Computed values

Sb(0001) on Hf-ended HfB2(0001) (aluminium diboride structure) by r2SCAN+rVV10 => W_ad (capped at 2γ_metal) 0.42 J/m²